orthorhombic LaNi10Sc (Pmmm), C_{i}⁰, vs. pure elements, 24 atoms/cell by WC (remark: doubtful: it includes the strain energy of another functional's geometry) → E_f 0.96 eV
monoclinic As2O8SrZr (C2/m) by DFT (r2SCAN) (remark: doubtful) → average electron effective mass 0.99 m0
tetragonal SeZn4Zr3 (I4/mcm), S_{Se}, 1 in every 4 substituted by hybrid DFT (HSE06) → D(E) averaged from about 0.4 eV below to about 0.4 eV above EF 0.407 states/eV per atom
Y6FeIn2 (P-62m) by HISS → D(E) averaged from about 0.4 eV below to about 0.4 eV above EF 0.535 states/eV per atom, electron spin polarization in an energy window around EF 35.70 %, largest local spin magnetic moment μ_spin 2.693 Bohr magnetons
orthorhombic Ge3NiPt2TiZr2 (Imm2) by hybrid DFT (HSE06) → cell volume per atom 17.9 Å^3/atom
hexagonal Fe3GaSn2 (P6/mmm), V_{Fe}⁰, 36-atom supercell by DFT (r2SCAN) → mean outward relaxation of the nearest neighbours around the defect -0.011 Å, greatest distance moved by any host atom 0.065 Å
triclinic PdPt11Te6 (P1), far configuration by hybrid DFT (HSE06) → D(E) averaged from about 0.4 eV below to about 0.4 eV above EF 0.369 states/eV per atom
hexagonal Bi2GaHf6(10-10) surface (P-62m), 6.6 Å thick film by DFT-PBEsol → γ_surf 1.48 J/m2